Si-I, substitutional Bi impurity next to a monovacancy (Bi$_{\mathrm{Si}}$–Vac$_{\mathrm{Si}}$), charge 0, spin 1/2, about Cs symmetry, nucleus: Si with 3 Si at 2.34 to 2.35 Å, 3.85 Å from the atom with the most spin | HSE06 (remark: the ground state is unsure; may be spin-contaminated; rough, as it's sensitive to the k-mesh; the isotropic part lacks core polarization) | isotropic ²⁹Si hyperfine coupling a: 241 MHz | axial ²⁹Si hyperfine coupling b (A∥ = a + 2b): 46.0 MHz
amorphous InZnO_x (In/Zn = 1/5), O atom (bonded to 2 In and 2 Zn at 2.06 to 2.22 Å), quenched structure 5, no defects | LAK on r2SCAN geometries (remark: such values missed their lab check; a learned potential made the glass) | quadrupole coupling C_Q of ¹⁷O: 3.59 MHz
(110) MgF$_{2}$ surface, ligand transfer F* + HCOOH → HCOO* + HF, which hands HCOO to a top Mg atom (originally bonded to 5 F), 1.58 nm² surface cell | RPBE//r2SCAN+rVV10 (remark: not checked against measurements) | adsorption energy before reaction (negative if bound): -0.88 eV | reaction energy (from the separated reactants to the separated products): 0.10 eV | reaction energy (from the separated reactants to the adsorbed products, before desorption): -0.63 eV | desorption energy of the gaseous product: 0.73 eV
reaction Ni(tmeda)Cl2* → Ni(tmeda)Cl* + Cl* on Al/Ni-terminated NiAl(110) precovered with 21.9 Ni per nm², 1.64 nm² cell, tmeda: tetramethylethylenediamine | harmonic transition-state theory on r2SCAN+rVV10//rev-vdW-DF2 (remark: the same calculation in rev-vdW-DF2 missed its lab check on clean surfaces' barriers; may include the slab's own magnetism; may be too fast, as any rise to the separated fragments isn't counted; may be bound too weakly, as this method favours another spin; further bonds break past the saddle) | log10 of the reaction probability per collision from the gas (300 °C): 0.0
the gas-phase dissociative electron attachment e⁻ + Mg(OH)(Me-amd) → Mg(OH)⁻ + Me-amd, Me-amd: N,N'-dimethylacetamidinato | ωB97M-V//ωB97X-D3(BJ) (remark: not checked against measurements) | thermochemical threshold energy at 0 K: 3.18 eV
W(110), with half a layer of O in threefold hollows (2×1), C atom (in C2H5Zn; bonded to 2 H, C and Zn) of the adsorbed product of the step ZnEt2 → ZnEt* + Et*, coverage 0.88 per nm² | r2SCAN+rVV10 (remark: the product may have lower forms) | bond length C-H: 1.09 Å | bond length C-C: 1.53 Å | bond length C-Zn: 1.95 Å | height above the adsorbate-free surface's top heavy atom: 3.0 Å
Al$_{2}$O$_{3}$(1$\bar{1}$02) (α phase, clean surface), ordered monolayer of the sulfonic acid C10H5F17O3S (R-SO3H → RSO3* + H*, R = 1H,1H,2H,2H-perfluorodecyl, H* on a surface anion), 2.74 molecules/nm², 2 per cell | optB88-vdW on rev-vdW-DF2 geometries (remark: not checked against measurements) | reaction energy per molecule (from the uncoated surface and the gas, negative if favourable): -4.62 eV
adsorbate-free Mo(110), gain peak (mostly the symmetric C-H stretch of CH3 bonded to In) in the infrared difference spectrum (after less before, reacting groups only, field normal to the surface, 20 cm-1 line width) of the step InMe3 → InMe2* + Me*, cell area 1.1 nm² | r2SCAN+rVV10 (remark: not checked against measurements; the product may have lower forms) | infrared intensity gained (per cell, as that of one line of the same height): 11 km/mol
single Pd adatom on the Ta(100) surface | transition-state theory on r2SCAN+rVV10 (remark: this method missed its lab check on barriers) | rate per path of hopping in the easiest direction (25 °C): 8.3e-09 s⁻¹ | rate per path of hopping in the easiest direction (100 °C): 0.00011 s⁻¹ | rate per path of hopping in the easiest direction (250 °C): 5.3 s⁻¹ | rate per path of hopping in the easiest direction (400 °C): 2100 s⁻¹
N dangling bond backed by two Si, with the N replaced by Se, near the interface of Si$_{3}$N$_{4}$ on polar Al$_{0.25}$Ga$_{0.75}$N, interface 1, a-Si$_{3}$N$_{4}$ on the metal face of Al$_{0.25}$Ga$_{0.75}$N(0001), 3.3 Å into the Si$_{3}$N$_{4}$ | HISS (remark: one site in one model; the defect moves or rebonds away from this site; not checked against measurements) | passivation reaction energy (negative if exothermic) exchanging atoms with trigonal Se and N2 molecules (Fermi level at mid-gap of Al0.25Ga0.75N): 0.87 eV
O_i near the SiO$_{2}$/Al$_{0.25}$Ga$_{0.75}$N interfaces (polar faces of Al$_{0.25}$Ga$_{0.75}$N), 0.5 Å into the amorphous SiO2 from interface 2, the N face, (000-1), of Al0.25Ga0.75N against SiO2, bonded to 1 Ga + 1 Si at charge +2, bonded to 1 Ga + 1 Si at charge -2 | TASK (remark: one site in one model; includes a wider rearrangement of the stack; the defect moves or rebonds away from this site; an unsure charge correction; its depth differs with its charge; the same calculation in HSE06 missed its lab check) | transition level above valence band of Al0.25Ga0.75N (0/-2): 1.40 eV
O-deficient monoclinic Hf$_{0.5}$Zr$_{0.5}$O$_{2}$ (P21/c) with 1.56% of O sites vacant and uncompensated, polar-phase (001) in-plane lattice, ε$_{∥}$ = 0%, this phase in its lowest-energy epitaxial orientation, single quasirandom Hf$_{16}$Zr$_{16}$O$_{63}$ supercell | r2SCAN (remark: not checked against measurements) | energy relative to the polar Pca21 film: -42.9 meV per formula unit
loss of one N atom from adsorbed N$_{2}$O to the Rh(111) surface, leaving NO* and N*, at a chlorine precoverage of 6.0 atoms per nm², surface cell area 1.01 nm² | rev-vdW-DF2 (remark: this method missed its lab check on clean surfaces' barriers; the barrier may be too high, as the path starts above the reactants' lowest state) | activation barrier from the adsorbed reactant: 0.65 eV | reverse activation barrier from the separately adsorbed products: 1.64 eV | energy of the transition state relative to the gas-phase reactant: 0.13 eV | energy of the transition state less that on the clean surface, both relative to the gas: 0.53 eV
monoclinic ZrO2 [P21/c], Mg on Zr's site next to N on O's site, charge +2, spin 1/2, on the O site with 3 Zr at a mean 2.09 Å, about C1 symmetry, nucleus: Zr with 7 O at 2.04 to 2.47 Å, 3.54 Å from the atom with the most spin | DD-PBE0 on HSE06 geometries (remark: the isotropic part is numerically unsure by about 3 MHz; the isotropic part lacks core polarization) | isotropic ⁹¹Zr hyperfine coupling a: -4.55 MHz
amorphous InZnO_x (In/Zn = 1/1), O atom (bonded to 2 In and 2 Zn; 2.84 Å from the defect) at an O vacancy with one H 2.2 Å away (charge -1; as H on metal; the missing O was bonded to 2 In and 1 Zn; the metals nearest to the vacant site are Zn at 1.7 Å, In at 1.7 Å, In at 1.9 Å, Zn at 3.1 Å and Zn at 3.5 Å) | LAK on r2SCAN geometries (remark: such values missed their lab check; a learned potential made the glass; it may ionize in a larger cell; metals trap two of the electrons, and in HSE06 such forms are almost never as stable as charge +1) | quadrupole coupling C_Q of ¹⁷O: 1.41 MHz
HfZrO4 [Pc], C on O's site next to Y on Zr's site, polar orthorhombic phase, Hf and Zr in alternate (001) planes, charge -1, on the O site with 2 Hf at 2.13 to 2.25 Å and 2 Zr at 2.13 to 2.26 Å | r2SCAN (remark: such values missed their lab check) | initial-state O 1s binding-energy shift from the perfect crystal (one atom 3.0 Å from the defect's centre): -0.57 eV | initial-state O 1s binding-energy shift from the perfect crystal (one atom 3.1 Å from the defect's centre): -0.26 eV | initial-state O 1s binding-energy shift from the perfect crystal (one atom 3.2 Å from the defect's centre): -0.38 eV | initial-state O 1s binding-energy shift from the perfect crystal (one atom 3.4 Å from the defect's centre): -0.27 eV | initial-state O 1s binding-energy shift from the perfect crystal (one atom 3.5 Å from the defect's centre): -0.36 eV
Si$_{2}$N$_{2}$O [Cmc2$_{1}$], Cr incorporated on the Si sublattice (Cr$_{\mathrm{Si}}$), charge 0, spin 1, about C1 symmetry, nucleus: Si with 1 O at 1.62 Å and 3 N at 1.71 to 1.73 Å, 2.98 Å from the atom with the most spin, mean of 3 alike | DD-PBE0 on HSE06 geometries | net spin on the atom (in its Voronoi cell): 0.007 electrons
vacancy-compensated La-doped rocksalt ZnO (La on 4.17% and vacancies on 2.08% of all cation sites), zero stress, one Zn$_{45}$La$_{2}$O$_{48}$ special quasirandom structure (SQS) | r2SCAN+rVV10 (remark: not checked against measurements) | lattice constant a: 4.307 Å
amorphous In-Ga-Zn oxide (In:Ga:Zn = 2:1:3), O atom (bonded to 2 In and 2 Zn; 2.88 Å from the defect) at an O vacancy (charge 0; the missing O was bonded to 3 In and 1 Zn; nearest metals In at 2.2 Å, In at 2.3 Å, Zn at 2.4 Å, Zn at 3.2 Å and Zn at 3.2 Å) | r2SCAN (remark: not checked against measurements; a learned potential made the glass; it may ionize in a larger cell; includes a lasting rearrangement of the glass; with the core hole its sign may differ) | initial-state O 1s binding-energy shift (relative to its element's mean in the defect-free film): 0.71 eV | initial-state O 1s binding-energy shift (relative to the same atom without the defect): 0.14 eV
reaction SiH2Cl2* → SiH2Cl* + Cl* on Si-terminated PtSi(011) (axes b < a < c) precovered with 6.3 Cl per nm², surface cell area 1.58 nm² | harmonic transition-state theory on RPBE//rev-vdW-DF2 (remark: the barrier may be too high, as the path starts above the reactants' lowest state; the surface itself rearranges; the layer rearranges into a higher form than its reference, and a lower one may exist) | log10 of the reaction probability per collision from the gas (300 °C, if the layer doesn't block it): -35.1
wurtzite GaN [P63mc], Nb on Ga's site, charge +1, 1 unpaired electron, no free-carrier scattering, 1e20 defects/cm³, averaged over directions | HSE06 (partly with r2SCAN force constants) + T-matrix and Boltzmann transport (remark: the same calculation in r2SCAN missed its lab check on dopants that give free carriers; the defect's scattering is probably a little low; leaves out scattering by the defect's spin or reorientation; from a small supercell, whose images affect the defect strongly) | reduction of the lattice thermal conductivity at 300 K: 56 % | added thermal resistivity at 300 K: 5.2 m K/kW
amorphous InZnO_x (In/Zn = 2/1), O atom (bonded to 2 In and 1 Zn; 3.50 Å from the defect) at an O vacancy holding one H (charge -1; as H on metal; the missing O was bonded to 3 In; nearest metals In at 1.8 Å, In at 2.1 Å, In at 2.7 Å, In at 3.5 Å and In at 3.6 Å) | r2SCAN (remark: such values missed their lab check; a learned potential made the glass; it may ionize in a larger cell; metals trap two of the electrons, and in HSE06 such forms are almost never as stable as charge +1) | quadrupole coupling C_Q of ¹⁷O: 5.03 MHz | field-gradient asymmetry η: 0.72
Ti(N(CH3)2)3Cp adsorbed on Si-terminated C54-TiSi2(111) precovered with 3.3 N(CH3)2 per nm², surface cell area 1.82 nm² | RPBE//rev-vdW-DF2 (remark: the same calculation in rev-vdW-DF2 missed its lab check on clean surfaces) | formation energy (against Ti(N(CH3)2)3Cp(g)): 0.44 eV
hydrogenated amorphous silicon-carbon alloy (a-SiC:H) with 42 at.% H (model composition Si$_{40}$C$_{44}$H$_{60}$), reaction Si-CH3 + HBr → Si-Br + CH4 of one molecule with one Si-CH3 bond, at one 1.89 Å bond picked as typical, with the attacked Si bonded to 3 C and 1 Si, and the leaving C to 3 H and 1 Si at angles of 107°, 107° and 119° to the bond | PBE0-D3(BJ) on r2SCAN+rVV10 geometries (remark: not checked against measurements; the glass is a bond-switching model) | energy of the molecule beside the bond before it reacts (relative to the free gas and the empty glass): -0.61 eV